## H-covered GaN(000-1), neutral P atom on N's site, H on three top atoms in four, 1.05 nm² cell
r2SCAN+rVV10 results
remark: this method missed its lab check
E_seg (atomic layer 5 → covered site in layer 1, negative = favorable): -0.41 eV
threefold-site surface segregation energy relative to the fifth atomic layer (negative if favorable): -1.99 eV
relative energy of the impurity in the third vs. the fifth atomic layer (negative if the third is more stable): -0.28 eV